DFT results

compound; space group; case; functional; remark; result
Cu5Ni2Pt (100); I4/mmm, tetragonal; film 9.0 angstroms in thickness; r2SCAN meta-GGA; doubtful; DOS near E_F (about ±0.2 eV) 0.946 states/eV per atom
Ti4SiBi2 (101); I4/mcm, tetragonal; film 8.9 angstroms in thickness; HSE06 hybrid DFT; -; DOS near E_F (about ±0.2 eV) 0.615 states/eV per atom
CuRhSe4; P2/m, monoclinic; -; DFT (PBEsol); -; "DOS near E_F (about ±0.2 eV) 0.277 states/eV per atom; G_VRH 31.88 GPa; VRH Young's modulus 78.83 GPa; Poisson's ratio ν_H in the Hill approximation 0.236; isotropic aggregate V_P 3.666 km/s; transverse sound velocity v_t of the polycrystalline aggregate 2.154 km/s"
GaPdNb (110); I4mm, tetragonal; film 6.1 angstroms in thickness; HISS; -; DOS near E_F (about ±0.2 eV) 0.285 states/eV per atom
MnFeNi2; R3m; (11-20) surface, 3.7 Å film; DFT (PBEsol); -; "DOS near E_F (about ±0.2 eV) 1.241 states/eV per atom; spin polarization near E_F -35.37 %; highest spin moment of any atom 3.747 μB"
CrMo8; I4/mmm, tetragonal; -; DFT (PBEsol); -; "DOS near E_F (about ±0.2 eV) 0.629 states/eV per atom; G_VRH 122.2 GPa; VRH Young's modulus 319.8 GPa; C11 486.8 GPa; C12 171.5 GPa; C13 175.8 GPa"
Pd4Ag3; I4/mmm; -; DFT (PBEsol); -; DOS near E_F (about ±0.2 eV) 0.936 states/eV per atom
Ag2Au3Ba3 (110); Cmcm, orthorhombic; film 8.8 angstroms in thickness; r2SCAN+D3(BJ)-ATM; -; DOS near E_F (about ±0.2 eV) 0.582 states/eV per atom